{"compound": "TiTaRu2", "space_group": "P4/mmm", "method": "DFT-PBE", "remark": "doubtful: it includes the strain energy of another functional's geometry", "ΔH_f [eV per atom]": -0.54}
{"compound": "cubic Ni₂AgSn", "space_group": "Fm3̄m, #225", "method": "PET-OMat-S (machine-learned potential)", "ΔH_f [eV per atom]": -0.05}
{"compound": "hexagonal barium monoxide", "space_group": "P6₃/mmc, #194", "method": "r2SCAN+D3(BJ)", "remark": "doubtful: it includes the strain energy of another functional's geometry", "ΔH_f [eV per atom]": -2.70, "measured": "BaO (cubic, Fm-3m): formation enthalpy = -548.1 kJ/mol (298 K)"}
{"compound": "rhombohedral NaTlS₂", "space_group": "R3̄m, #166", "method": "DFT-PBEsol", "ΔH_f [eV per atom]": -0.58}
{"compound": "L12 Pt₃Cu", "space_group": "Pm3̄m, #221", "method": "DFT-PBE", "ΔH_f [eV per atom]": -0.11}
{"compound": "TiAgIr2", "space_group": "P4/mmm", "method": "DFT (LDA)", "ΔH_f [eV per atom]": -0.34}
{"compound": "tetragonal Ta₃TiC₄", "space_group": "P4/mmm, #123", "method": "DFT-PBE", "ΔH_f [eV per atom]": -0.75}
{"compound": "trigonal CuRu₃Al₂", "space_group": "P3̄m1, #164", "method": "PET-OMAD-S (machine-learned potential)", "ΔH_f [eV per atom]": -0.24}